Simulation summary

## La3Rh2Ag2Ge4 (space group Immm, no. 71), Pt-on-Ag substitution (PtAg), site fraction 1/6
PBEsol results
remark: doubtful: it relaxed to a cell whose proportions differ from the given one's by over 8%
density of states within about 0.4 eV of the Fermi energy: 0.600 states/eV per atom